Simulation summary

Calculations on a Ga atom (neighbours O at 1.80, 1.83 and 1.84 Å; H at 1.66 Å; nearest metal Zn at 2.91 Å; 1.66 Å from the defect) at an O vacancy holding one H (charge +1; as H on metal; the missing O was bonded to 1 In, 1 Ga and 1 Zn; nearest metals Ga at 2.0 Å, Zn at 2.0 Å, In at 2.5 Å, Zn at 3.2 Å and In at 3.4 Å) in amorphous form of InGaZnO4 with r2SCAN (remark: not checked against measurements; a learned potential made the glass; without the cell's charged background, about 0.2 eV higher per unit of positive charge; with the core hole its sign may differ) yield an initial-state Ga 1s binding energy relative to the average for gallium in the defect-free film of 0.10 eV and an initial-state Ga 1s core-level binding energy shift relative to the same atom in the defect-free structure of 0.55 eV.